{"compound": "KAgSe", "space_group": "P4/nmm, #129", "method": "Boltzmann equation in r2SCAN+rVV10", "mean width of the phonons, as a share of their frequency, at 300 K by the Boltzmann equation in r2SCAN [%]": 22.50}